{"formula": "brannerite-type MgV2O6", "case": "p-type conduction", "xc": "HSE06 + spin-orbit coupling", "Seebeck coefficient (1e+18 cm⁻³ doping, 600 K) [μV K⁻¹]": 785, "Seebeck coefficient (1e+19 cm⁻³ doping, 600 K) [μV K⁻¹]": 587, "Seebeck coefficient (1e+20 cm⁻³ doping, 600 K) [μV K⁻¹]": 389, "Seebeck coefficient (1e+21 cm⁻³ doping, 600 K) [μV K⁻¹]": 195}
{"formula": "KAsO2", "sg": "Pbcm", "case": "conduction electrons", "xc": "r2SCAN + spin-orbit coupling", "Seebeck coefficient (1e+18 cm⁻³ doping, 600 K) [μV K⁻¹]": -792, "Seebeck coefficient (1e+19 cm⁻³ doping, 600 K) [μV K⁻¹]": -594, "Seebeck coefficient (1e+20 cm⁻³ doping, 600 K) [μV K⁻¹]": -396, "Seebeck coefficient (1e+21 cm⁻³ doping, 600 K) [μV K⁻¹]": -205}
{"formula": "YScO2Te", "sg": "P21/m", "case": "holes", "xc": "r2SCAN + spin-orbit coupling", "Seebeck coefficient (1e+18 cm⁻³ doping, 600 K) [μV K⁻¹]": 598, "Seebeck coefficient (1e+19 cm⁻³ doping, 600 K) [μV K⁻¹]": 401, "Seebeck coefficient (1e+20 cm⁻³ doping, 600 K) [μV K⁻¹]": 211, "Seebeck coefficient (1e+21 cm⁻³ doping, 600 K) [μV K⁻¹]": 53}
{"formula": "Cs2PdSb2", "sg": "Cmcm", "case": "conduction electrons", "xc": "HSE06 + spin-orbit coupling", "Seebeck coefficient (1e+18 cm⁻³ doping, 600 K) [μV K⁻¹]": -673, "Seebeck coefficient (1e+19 cm⁻³ doping, 600 K) [μV K⁻¹]": -475, "Seebeck coefficient (1e+20 cm⁻³ doping, 600 K) [μV K⁻¹]": -281, "Seebeck coefficient (1e+21 cm⁻³ doping, 600 K) [μV K⁻¹]": -110}
{"formula": "La4YN5", "sg": "I4", "case": "electrons", "xc": "r2SCAN + spin-orbit coupling", "remark": "The undoped crystal's own electrons and holes change the coefficient by 10 μV/K or more up to 10¹⁸ per cm³ at 600 K and up to 10¹⁹ at 900 K, and the second set's often at heavier doping and lower temperature too. Those values hang on the gap, and on giving electrons and holes the same relaxation time. r2SCAN usually makes a gap too narrow. HSE06 gives these bands a gap of 0.92 eV", "Seebeck coefficient (1e+18 cm⁻³ doping, 600 K) [μV K⁻¹]": -326, "Seebeck coefficient (1e+19 cm⁻³ doping, 600 K) [μV K⁻¹]": -265, "Seebeck coefficient (1e+20 cm⁻³ doping, 600 K) [μV K⁻¹]": -105}
{"formula": "Sr6ZrO8", "sg": "Fm-3m", "case": "holes", "xc": "HSE06 + spin-orbit coupling", "Seebeck coefficient (1e+18 cm⁻³ doping, 600 K) [μV K⁻¹]": 845, "Seebeck coefficient (1e+19 cm⁻³ doping, 600 K) [μV K⁻¹]": 647, "Seebeck coefficient (1e+20 cm⁻³ doping, 600 K) [μV K⁻¹]": 449, "Seebeck coefficient (1e+21 cm⁻³ doping, 600 K) [μV K⁻¹]": 252}
{"formula": "half-Heusler HfRhSb", "sg": "F-43m", "case": "conduction electrons", "xc": "HSE06 + spin-orbit coupling", "Seebeck coefficient (1e+18 cm⁻³ doping, 600 K) [μV K⁻¹]": -725, "Seebeck coefficient (1e+19 cm⁻³ doping, 600 K) [μV K⁻¹]": -527, "Seebeck coefficient (1e+20 cm⁻³ doping, 600 K) [μV K⁻¹]": -330, "Seebeck coefficient (1e+21 cm⁻³ doping, 600 K) [μV K⁻¹]": -146}
{"formula": "Sr2CdUO6", "sg": "P21/c", "case": "conduction electrons", "xc": "r2SCAN + spin-orbit coupling", "remark": "The undoped crystal's own electrons and holes change the coefficient by 10 μV/K or more up to 10¹⁸ per cm³ at 900 K, and the second set's often at heavier doping and lower temperature too. Those values hang on the gap, and on giving electrons and holes the same relaxation time. r2SCAN usually makes a gap too narrow. HSE06 gives these bands a gap of 3.47 eV; The electrons are so heavy that they may hop rather than move in bands, which the calculation assumes", "Seebeck coefficient (1e+18 cm⁻³ doping, 600 K) [μV K⁻¹]": -813, "Seebeck coefficient (1e+19 cm⁻³ doping, 600 K) [μV K⁻¹]": -614, "Seebeck coefficient (1e+20 cm⁻³ doping, 600 K) [μV K⁻¹]": -415, "Seebeck coefficient (1e+21 cm⁻³ doping, 600 K) [μV K⁻¹]": -211}
{"formula": "O1-NiO2", "sg": "P-3m1", "case": "conduction electrons", "xc": "HSE06 + spin-orbit coupling", "Seebeck coefficient (1e+18 cm⁻³ doping, 600 K) [μV K⁻¹]": -727, "Seebeck coefficient (1e+19 cm⁻³ doping, 600 K) [μV K⁻¹]": -528, "Seebeck coefficient (1e+20 cm⁻³ doping, 600 K) [μV K⁻¹]": -333, "Seebeck coefficient (1e+21 cm⁻³ doping, 600 K) [μV K⁻¹]": -156}
{"formula": "BaSn2F6", "sg": "C2/c", "case": "conduction electrons", "xc": "r2SCAN + spin-orbit coupling", "Seebeck coefficient (1e+18 cm⁻³ doping, 600 K) [μV K⁻¹]": -720, "Seebeck coefficient (1e+19 cm⁻³ doping, 600 K) [μV K⁻¹]": -521, "Seebeck coefficient (1e+20 cm⁻³ doping, 600 K) [μV K⁻¹]": -324, "Seebeck coefficient (1e+21 cm⁻³ doping, 600 K) [μV K⁻¹]": -131}
{"formula": "C", "sg": "R-3m", "case": "holes", "xc": "r2SCAN + spin-orbit coupling", "remark": "The undoped crystal's own electrons and holes change the coefficient by 10 μV/K or more up to 10²⁰ per cm³ at 300 K, up to 10²⁰ at 600 K and up to 10²⁰ at 900 K, and the second set's often at heavier doping and lower temperature too. Those values, of which some even have their sign reversed, hang on the overlap, and on giving electrons and holes the same relaxation time. r2SCAN can close a real gap. HSE06 gives these bands no gap", "Seebeck coefficient (1e+18 cm⁻³ doping, 600 K) [μV K⁻¹]": -3, "Seebeck coefficient (1e+19 cm⁻³ doping, 600 K) [μV K⁻¹]": 3, "Seebeck coefficient (1e+20 cm⁻³ doping, 600 K) [μV K⁻¹]": 50, "Seebeck coefficient (1e+21 cm⁻³ doping, 600 K) [μV K⁻¹]": 34}
{"formula": "Ag2BO2F", "sg": "Cmcm", "case": "p-type conduction", "xc": "r2SCAN + spin-orbit coupling", "Seebeck coefficient (1e+18 cm⁻³ doping, 600 K) [μV K⁻¹]": 743, "Seebeck coefficient (1e+19 cm⁻³ doping, 600 K) [μV K⁻¹]": 545, "Seebeck coefficient (1e+20 cm⁻³ doping, 600 K) [μV K⁻¹]": 346, "Seebeck coefficient (1e+21 cm⁻³ doping, 600 K) [μV K⁻¹]": 148}